DFT results

At the HSE level, a (001) slab of tantalum niobium oxide (TaNb2O6) (space group P42/mnm) (4.4-Å-thick slab) shows a calculated E_gap of 0.00 eV.